DD-PBE0 on HSE06 geometries run on monoclinic zirconium dioxide in P2_1/c, No. 14, C interstitial (C_{i}), charge +1, spin 1/2, about C1 symmetry, nucleus: Zr with 7 O at 2.07 to 2.37 Å and 1 C at 2.34 Å, 2.34 Å from the atom with the most spin (remark: this charge is never the stable one; the isotropic part lacks core polarization) finished: ⁹¹Zr anisotropic hyperfine coupling constant b (A∥ = a + 2b) = -0.61 MHz
RPBE//r²SCAN+rVV10 run on amorphous SiO2 with a surface OH concentration of 4.1 × 10¹⁴ cm⁻², etch step (*O)2SiF2 + HCl(g) → (*O)SiClF2 + *OH (HCl breaking the Si-O back bond; once the site has reacted with 1 HF), initial bond lengths at one Si site: Si–F 1.57 and 1.58 Å, Si–O 1.59 and 1.61 Å, cell area 1.45 nm² (remark: not checked against measurements; one patch of a glass that a learned potential made; one site of one small amorphous model; the surface is metastable, as it has a lower form) finished: reactant adsorption energy before reaction (negative means binding) = -0.03 eV, reaction energy ΔEr from the isolated reactants to the product = 0.08 eV, lowest reaction energy found among the sites, separated reactants to product = 0.01 eV
ωB97M-V//ωB97X-D3(BJ) run on gas-phase addition reaction of WOF4 with HCl giving W(OH)ClF4 (remark: not checked against measurements) finished: enthalpy barrier at 298 K with respect to the free reactants on the singlet potential energy surface = 82.8 kJ mol⁻¹
transition-state theory on r²SCAN+rVV10 run on disordered RuO2 layer on Ru(0001), with 3.8 OH per nm² (a model of ruthenium's native oxide), reaction HfCl4 → HfCl3* + Cl* at a full inhibitor layer of acetylacetone (enol) (bound by Hacac + OH* → C5H7O2* + H2O; 2.5 per nm²), cell footprint 1.57 nm², gas pressure set to 10 Pa (remark: not checked against measurements; one patch of a glass that a learned potential made; the product can fall back, so it assumes a further step that takes 1 s; with estimated vibrations) finished: lg(r_net / s⁻¹) per site, competing pathways excluded, T = 150 °C = -1.8, lg(r_net / s⁻¹) per site, competing pathways excluded, T = 250 °C = -1.4, lg(r_net / s⁻¹) per site, competing pathways excluded, T = 350 °C = -1.4
PBEsol on r²SCAN+rVV10 geometries run on MgO:Be (rock salt, 6 Be_Mg in 16 f.u.), single stress-free SQS cell, P1, axes apc ≤ bpc ≤ cpc (remark: not checked against measurements; the rock-salt cell is probably only metastable; the rock-salt cell is far from its ideal form) finished: mean Born effective charge Z*aa of Mg = 1.94 e, mean magnesium dynamical effective charge along the b axis = 2.01 e, mean magnesium Born dynamical charge along c = 1.95 e, mean Born effective charge Z*aa of Be = 1.75 e, mean beryllium dynamical effective charge along the b axis = 1.76 e, mean beryllium Born dynamical charge along c = 1.71 e
HSE06 on r²SCAN geometries run on non-crystalline In–Ga–Zn oxide with [In]:[Ga]:[Zn] = 3:1:1, Ga atom (bonded to 5 O at 1.86 to 2.03 Å), quenched, defect-free, sample ID 1 (remark: such values missed their lab check; a learned potential made the glass) finished: ⁷¹Ga QCC (C_Q) = -14.4 MHz
harmonic transition-state theory on r²SCAN+rVV10//rev-vdW-DF2 run on elementary step CH2CH(CH)O* + * → CH2CH(C)O* + H* on Mo(111) (remark: the same calculation in rev-vdW-DF2 missed its lab check on barriers) finished: decadic logarithm of the forward rate coefficient in s⁻¹ at 200 °C = 10.9, decadic logarithm of the forward rate coefficient in s⁻¹ at 300 °C = 11.3, decadic logarithm of the forward rate coefficient in s⁻¹ at 400 °C = 11.5, log10(k_rev/s⁻¹) at 300 °C, per site at unit coverages = 3.4
PBEsol ΔSCF on r²SCAN+rVV10 geometries run on uncovered (111) face of CoSi2 with a terminal silicon–cobalt–silicon trilayer, surface Si atom (bonded to 3 Co and 3 Si, and to C of the adsorbate; level with the adsorbate-free surface's top heavy atom) beside intact adsorbed acetylacetone (enol), adsorbate coverage of 0.91 per nm² (remark: its lab check passed, but had no case like this) finished: silicon 2p3/2 electron binding energy below the Fermi level after calibration against a single experimental peak = 99.49 eV, Si 2p3/2 relative binding energy (substrate line set to zero) = -0.09 eV
LC-ωPBE-D3(BJ)/SMD//B3LYP-D4 run on oxidation of Si(GeH3)2(SiH3)-H (a cluster analogue of SiGe) at its Si-H bond by ethaneperoxoic acid in aqueous media, 3 additional explicit water molecules, 1 M etchant, single-step oxidation (remark: this method missed its lab check; B3LYP-D4 and ωB97M-V disagree, so the saddle may be misplaced) finished: activation free energy at 25 °C (largest rise from the reactants or any earlier minimum) = 159.1 kJ mol⁻¹, log₁₀(k_TST/s⁻¹) per bond (25 °C, [etchant] = 1 M) = -15.1
r²SCAN run on tetragonal Ru2Al3 in I4/mmm, No. 139, Os2Al3-type, uniaxial tension along [001], other stress components relaxed finished: separation of the ruthenium–aluminum neighbours most extended by the load at 12.5% applied tensile strain = 3.468 Å, separation of the ruthenium–aluminum neighbours most extended by the load at 15% applied tensile strain = 3.610 Å, separation of the ruthenium–aluminum neighbours most extended by the load at 16.2% applied tensile strain = 3.689 Å, separation of the ruthenium–aluminum neighbours most extended by the load at 17.5% applied tensile strain = 3.780 Å, separation of the ruthenium–aluminum neighbours most extended by the load at 20% applied tensile strain = 3.973 Å
r²SCAN run on Al on Si's site near the interface of nitrided SiO2 on the polar faces of 4H-SiC, 3.1 Å into the 4H-SiC from interface 1, the Si face, (0001), of 4H-SiC against nitrided SiO2 (remark: one site in one model; shallow levels aren't counted) finished: stable charge state q for all Fermi levels in the 4H-SiC gap = -1 e
transition-state theory on optB88-vdW//r²SCAN+rVV10 run on AlN(0001) slab in which three of every four top aluminum atoms carry NH2 and the fourth carries NH3, reaction N-H* + MoOCl4 → N-MoCl4(OH)*, cell footprint 1.00 nm², gas pressure set to 10 Pa (remark: r2SCAN+rVV10 missed its lab check on sticking probabilities; an electron probably moves on adsorption; other bonds change too; the adsorbed molecule is an ion; the polar slab has an unscreened field; with estimated vibrations) finished: base-10 logarithm of the unimolecular rate constant from the adsorbed state in s⁻¹ at 250 °C = 0.0
rev-vdW-DF2 run on the reaction Rh(acac)3(g) + 24 N2O(g) → Rh(s) + 15 CO2(g) + 21/2 H2(g) + 24 N2(g), acac: acetylacetonate (remark: this method missed its lab check, putting depositions too far uphill) finished: electronic energy change of the reaction, ΔE = -51.82 eV, thermodynamic driving force as ΔG of reaction at 200 °C, each gas at 1 bar = -71.13 eV, thermodynamic driving force as ΔG of reaction at 300 °C, each gas at 1 bar = -74.50 eV, thermodynamic driving force as ΔG of reaction at 400 °C, each gas at 1 bar = -77.93 eV
HSE06 run on corundum (aluminum oxide), Mg interstitial migration, path: the lowest for long-range travel, charge +2 (remark: not checked against measurements) finished: lowest principal value of the migration dipole tensor, P_saddle − ⟨P_ground⟩ with the ground state averaged over its orientations (positive when it dilates the lattice) = 5.9 eV, intermediate principal value of the saddle-point elastic dipole tensor relative to the orientation-averaged ground state (positive = expansive) = 10.4 eV, highest principal value of the activation elastic dipole tensor (saddle point minus orientation-averaged ground state, positive for expansion) = 31.8 eV
RPBE//rev-vdW-DF2 run on adsorbed C2H2 on the silicon-terminated (210) surface of HfSi (indexed with b < c < a) (remark: the same calculation in rev-vdW-DF2 missed its lab check) finished: adsorption energy, with more negative values meaning stronger binding = -1.61 eV, ΔE_form (ref. CH4(g) and H2(g)) = 2.92 eV
B3LYP-D4/C-PCM with no outer waters run on Zr(C2H3O2)(OH)4(H2O)⁻ (aq), distorted octahedral, singlet, ligand bound by 1 carboxyl O; ligand, in any protonation state: acetate finished: Zr–O(carboxyl) bond length = 2.237 Å, shortest Zr–OH bond length = 2.031 Å, maximum Zr–OH bond distance = 2.059 Å, distance between zirconium and the coordinated water oxygen = 2.384 Å
PBE0-D3(BJ) run on gaseous RhBr3 (remark: a ground state's spin is unsure) finished: ET − ES = -6.4 kJ mol⁻¹, energy of the quintet relative to the singlet = 13.6 kJ/mol
r²SCAN run on low-density non-crystalline InGaZnO4 (mass density 5.53 g/cm³), In atom (bonded to 4 O and 1 H; to 5 O without the defect; 1.91 Å from the defect) at an O vacancy holding two H (charge +2; as one H on metal and a hydroxyl; the missing O was bonded to 1 In, 1 Ga and 1 Zn; nearest metals Zn at 1.9 Å, In at 2.1 Å, Ga at 2.7 Å, Zn at 3.4 Å and Zn at 3.4 Å) (remark: not checked against measurements; a learned potential made the glass; without the cell's charged background, about 0.2 eV higher per unit of positive charge; with the core hole its sign may differ) finished: initial-state ΔBE(In 1s) vs. the In mean in the defect-free film = 0.35 eV, In 1s BE shift (initial state only, same atom, defective minus pristine) = 0.29 eV
LC-ωPBE-D3(BJ)/SMD//B3LYP-D4 run on aqueous cleavage of the Ge-O bond of GeH3-OH by H2O2 (keeping its O-O bond), with 3 extra explicit water molecules and 1 M etchant, via an associative route (remark: this method missed its lab check) finished: activation free energy at 25 °C (largest rise from the reactants or any earlier minimum) = 90.0 kJ mol⁻¹, log₁₀(k_TST/s⁻¹) per bond (25 °C, [etchant] = 1 M) = -3.0
RPBE on rescaled rev-vdW-DF2 geometries run on B in place of one Mo atom 2.3 Å below the Mo/Si-terminated tetragonal MoSi2(110) surface, B relaxes off the site (remark: the same calculation in rev-vdW-DF2 missed its lab check on pure metals; metastable, as the impurity lies lower away from the site; reference state: metastable, as the impurity lies lower away from the site) finished: solute segregation energy (zero at the corresponding site 4.6 Å deep, negative where this site is more stable) = -0.88 eV
scalar-relativistic Hartree-Fock run on an isolated pair of neutral Ar and Tc atoms, lowest electronic state found, spin-unrestricted (remark: unlike r2SCAN's) finished: net number of unpaired electrons at 0.35 Å = 1, net number of unpaired electrons at 0.4 Å = 1, net number of unpaired electrons at 1.8 Å = 5
r²SCAN run on 4H-silicon carbide in P6_3mc, No. 186, F interstitial (F_{i}), 4H, q = +1 (remark: such values missed their lab check) finished: initial-state shift in C 1s core-electron binding energy (ΔCEBE) from its perfect-crystal value, for a single atom 1.5 Å from the defect center = 2.30 eV, initial-state shift in C 1s core-electron binding energy (ΔCEBE) from its perfect-crystal value, for a single atom 2.3 Å from the defect center = 0.20 eV, initial-state shift in C 1s core-electron binding energy (ΔCEBE) from its perfect-crystal value, for a single atom 2.6 Å from the defect center = 0.39 eV, initial-state shift in C 1s core-electron binding energy (ΔCEBE) from its perfect-crystal value, for a single atom 2.7 Å from the defect center = 0.44 eV, average change in carbon 1s binding energy from its perfect-crystal value for 2 atoms 2.9 Å from the defect center (initial-state approximation) = 0.52 eV, initial-state shift in C 1s core-electron binding energy (ΔCEBE) from its perfect-crystal value, for a single atom 3.2 Å from the defect center = 0.51 eV
RPBE run on MgAu2Ga in P63/mmc (remark: not checked against measurements) finished: square of the intraband plasma energy along the a axis = 49.1 eV², squared Drude plasma frequency (ħω_p)² along c = 14.4 eV²
r²SCAN run on beta-Ga2O3 (001) twin GB (remark: not checked against measurements) finished: grain-boundary energy, γGB = 0.843 J m⁻², BFV (boundary free volume per unit area) = 1.84 Å
PBEsol on r²SCAN+rVV10 geometries run on a free-standing (001) film of 6 cation layers cut from tetragonal (P42/nmc) HfO2, indexed on a 3.6 × 3.6 × 5.2 Å cell, with 1 H2O taken up on each face per 25 Å² cell (remark: the same calculation in r2SCAN+rVV10 missed its lab check; the film left that phase as it relaxed, and what it became depends on the search) finished: adsorption energy per H2O relative to the bare film (negative if favorable) = -2.146 eV
PBE0-D4//rev-vdW-DF2 run on solid W(C9H12)(CO)3 (C9H12 has SMILES [CH2-]CCC[c-]1cccc1), molecular crystal, space group P21/c, Z = 4 in the primitive cell (remark: the same calculation in rev-vdW-DF2 missed its lab check on differences between like compounds) finished: sublimation energy at 0 K without ZPE = 97.6 kJ mol⁻¹, enthalpy of sublimation at 298 K, estimated as the static sublimation energy minus 2RT = 92.7 kJ mol⁻¹, DFT-D4 dispersion term in the electronic sublimation energy = 98.0 kJ mol⁻¹
PBEsol ΔSCF on r²SCAN geometries run on beta-silicon nitride, B-P pair (B_{Si}–P_{Si}), charge 0, atom: P with 4 N at 1.63 to 1.69 Å, part of the defect (remark: such values missed their lab check, which had only other elements) finished: P 2p core-level binding energy shift relative to substitutional P on the Si site in charge state +1 = -0.74 eV
ωB97X-D3(BJ) run on gaseous W(tBu)Cl5, name: (tert-butyl)pentachlorotungsten finished: distance from central W to ligand C = 2.212 Å, center-to-ligand d_min(W–Cl) = 2.260 Å, longest center-to-ligand W–Cl distance = 2.346 Å, smallest angle between W–C and W–Cl bonds at the same W atom = 77 degrees, largest C–W–Cl bond angle = 156 degrees, smallest angle subtended at tungsten by two bonded chlorine atoms = 78 degrees
r²SCAN+rVV10 run on TiCl4 adsorption on the bare tetragonal-phase SrTiO3(001) slab, SrO termination, intact molecule, surface coverage 0.83 nm^-2 (remark: the real surface's reconstruction is left out; a bond of the surface opens) finished: net Bader charge of the adsorbate = -0.60 e, shift in the local vacuum level above the surface upon adsorption = 2.11 eV
PBE0-D3(BJ)//ωB97X-D3(BJ) run on gas-phase reaction Hf(CH3O)3Cp + Si(NH2)4 → Hf(CH3O)2(NH2)Cp + Si(NH2)3(OCH3), second reactant: a molecular model of an amino group; surface modeled: silicon nitride (remark: not checked against measurements; another of the model's groups binds in the highest saddle, which may lie too low) finished: enthalpy of the singlet transition state for step 1 of 2 relative to the separated reactants at 298 K = -48.3 kJ mol⁻¹
ωB97M-V//ωB97X-D3(BJ) run on gas-phase dissociation HfEtCl3⁻ → HfCl3 + C2H5⁻ (remark: not checked against measurements) finished: energy change on dissociation at 0 K = 4.21 eV
PBEsol run on hexagonal titanium (Ti) in P6_3/mmc, No. 194, random distribution of interstitial carbon, c = 12.0/100 per lattice site finished: d_min(C–C) = 2.98 Å, minimum C–Ti nearest-neighbor distance = 2.05 Å, d_min(Ti–Ti) = 2.78 Å